Computed values

Ge [#227], ordered substitutional alloy with Si occupying 1/2 of the Ge sites, neutral GeSi cell of symmetry F-43m, in tension along [111], other stresses relaxed by GGA-PBEsol => true stress at 15% elongation 16.4 GPa, true stress at 17.5% elongation 16.9 GPa, true stress at 20% elongation 16.9 GPa, true stress at 22.5% elongation 16.3 GPa
CH4/graphene (one molecule, free-standing sheet, one C6 ring missing, 6 rim C replaced by N) by r2SCAN+rVV10 (remark: r2SCAN+rVV10 missed its lab check on the few such cases measured; one such state, which may not be the lowest) => energy relative to the free gas (dissociated and chemisorbed) -0.68 eV